## Sr2GaNbO6 [I4/m], (121) surface
r2SCAN results
E$_{surf}$: 1.29 J/m^2